First-principles data

[r²SCAN+rVV10] anatase-type TiO2 with Ce occupying 4 of the Ti sites in 8 formula units, single quasirandom supercell with P21 symmetry at zero stress (remark: not checked against measurements; the anatase cell is probably only metastable; the anatase cell is partly reconstructed): mean bond distance around Ce = 2.251 Å, effective co-ordination number of cerium = 5.9, mean bond distance around Ti = 1.912 Å, effective co-ordination number of titanium = 4.9